AMSET without the carriers' screening of phonons (r2SCAN's bands fitted to HSE06's, with spin-orbit coupling) run on AgCd2InS4 (Cm) finished: ratio of POP to total scattering rate for electrons in the pristine crystal at T = 300 K = 92 %, n-type power factor anisotropy at 300 K (AMSET, best-axis peak over worst-axis value at the same doping) = 1.1, peak n-type thermoelectric power factor S²σ at 300 K along the most favorable axis, from AMSET = 2.5 μW/(cm K²), σ (AMSET, ne = 10¹⁹ cm⁻³, T = 300 K) = 199 S/cm, μe (n = 10¹⁹ cm⁻³, 300 K, AMSET) = 124 cm²/(V s)
AMSET without the carriers' screening of phonons (r2SCAN's bands fitted to HSE06's, with spin-orbit coupling) run on ordered Ga0.5Al0.5Sb (P-4m2, #115), temperature: 300, bands: hse06, carriers: electrons, doping: 19 finished: ratio of POP to total scattering rate for electrons in the pristine crystal at T = 300 K = 64 %, polar optical phonon scattering rate of electrons in the pure crystal at 300 K = 5.1 per ps, σ (AMSET, ne = 10¹⁹ cm⁻³, T = 300 K) = 732 S/cm, thermoelectric power from AMSET for 10¹⁹ electrons/cm³ at 300 K = -259 μV/K
AMSET (r2SCAN's bands fitted to HSE06's, with spin-orbit coupling) run on monoclinic Ga2O3 finished: ratio of POP to total scattering rate for electrons in the pristine crystal at T = 300 K = 97 %, n-type power factor anisotropy at 300 K (AMSET, best-axis peak over worst-axis value at the same doping) = 1.0, peak n-type thermoelectric power factor S²σ at 300 K along the most favorable axis, from AMSET = 3.5 μW/(cm K²), σ (AMSET, ne = 10¹⁹ cm⁻³, T = 300 K) = 233 S/cm, μe (n = 10¹⁹ cm⁻³, 300 K, AMSET) = 146 cm²/(V s)
AMSET without the carriers' screening of phonons (r2SCAN's bands fitted to HSE06's, with spin-orbit coupling) run on Mg3Sb2 (P-3m1) finished: ratio of POP to total scattering rate for electrons in the pristine crystal at T = 300 K = 95 %, n-type power factor anisotropy at 300 K (AMSET, best-axis peak over worst-axis value at the same doping) = 1.0, peak n-type thermoelectric power factor S²σ at 300 K along the most favorable axis, from AMSET = 21.9 μW/(cm K²), σ (AMSET, ne = 10¹⁹ cm⁻³, T = 300 K) = 253 S/cm, μe (n = 10¹⁹ cm⁻³, 300 K, AMSET) = 158 cm²/(V s)
AMSET without the carriers' screening of phonons (r2SCAN's bands fitted to HSE06's, with spin-orbit coupling) run on Sr2Mg2Sb3 (C2/m, #12) finished: ratio of POP to total scattering rate for electrons in the pristine crystal at T = 300 K = 95 %, n-type power factor anisotropy at 300 K (AMSET, best-axis peak over worst-axis value at the same doping) = 7.9, peak n-type thermoelectric power factor S²σ at 300 K along the most favorable axis, from AMSET = 9.6 μW/(cm K²), σ (AMSET, ne = 10¹⁹ cm⁻³, T = 300 K) = 61 S/cm, μe (n = 10¹⁹ cm⁻³, 300 K, AMSET) = 38 cm²/(V s)
AMSET (r2SCAN's bands fitted to HSE06's, with spin-orbit coupling) run on TlScSe2 (R-3m), temperature: 300, bands: hse06, carriers: electrons, doping: 19 finished: ratio of POP to total scattering rate for electrons in the pristine crystal at T = 300 K = 92 %, polar optical phonon scattering rate of electrons in the pure crystal at 300 K = 135.8 per ps, thermoelectric power from AMSET for 10¹⁹ electrons/cm³ at 300 K = -386 μV/K
AMSET without the carriers' screening of phonons (r2SCAN's bands fitted to HSE06's, with spin-orbit coupling) run on Ba2AuBi (Fm-3m, #225) finished: ratio of POP to total scattering rate for electrons in the pristine crystal at T = 300 K = 97 %, n-type power factor anisotropy at 300 K (AMSET, best-axis peak over worst-axis value at the same doping) = 1.0, peak n-type thermoelectric power factor S²σ at 300 K along the most favorable axis, from AMSET = 52.5 μW/(cm K²), σ (AMSET, ne = 10¹⁹ cm⁻³, T = 300 K) = 491 S/cm, μe (n = 10¹⁹ cm⁻³, 300 K, AMSET) = 306 cm²/(V s)